Calculated properties

We ran PET-MAD-S 1.6+D3(BJ) (machine-learned potential) on La2Se2HF [P-6m2] and found that its volume per atom is 20.3 Å³/atom. We ran PBEsol+SOC on UAu2Si2 [I4/mmm] and found that its magnetic moment is 0.00 μB per atom. We ran MACE-MPA-0 (machine-learned potential) on 4H-Ag [P63/mmc] (-2% uniaxial strain along [11-20]) and found that its E_strain is 1.945 meV/atom and its σ (uniaxial, tension positive) is -1.822 GPa. We ran LDA on HfCrPt6 [P4/mmm] (remark: doubtful: it includes the strain energy of another functional's geometry) and found that its formation energy from the elements is -0.65 eV/atom. When Zr5Mn3 [P4/mmm] (on the lattice of Ta5Mn3) is calculated with PBEsol, the near-Fermi-level density of states (DOS, window half-width ≈ 0.2 eV) is 0.904 states/eV per atom. We ran SCAN on Ga3PBi2 [P4/mmm] (remark: doubtful: it includes the strain energy of another functional's geometry) and found that its formation energy from the elements is 0.28 eV/atom. When Ti5IrGa2 [I4/mmm] is calculated with PBEsol, the formation energy from the elements is -0.54 eV/atom. When Na4HgP2 [R-3m] (+0.75% uniaxial strain along [0001]) is calculated with PBEsol, the effective mass of electrons is 0.22 m₀. We ran PBEsol on NaCaIrH6 [P4/nmm] (+1.6% biaxial strain in the (001) plane, other dimensions held) and found that its effective mass of electrons is 0.53 m₀. We ran HSE06 on ZrPdNiAl [P-6m2] (remark: doubtful: it includes the strain energy of another functional's geometry) and found that its formation energy from the elements is -0.80 eV/atom. We ran r2SCAN on Si7C [Pm] (+1% biaxial strain in the (100) plane) and found that its volume per atom is 17.6 Å³/atom. We ran PBEsol on WV2C [Cmcm] (+3% uniaxial strain along [100]) and found that its near-Fermi-level density of states (DOS, window half-width ≈ 0.2 eV) is 0.485 states/eV per atom, its E_strain is 10.55 meV/atom and its σ (uniaxial, tension positive) is 10.26 GPa.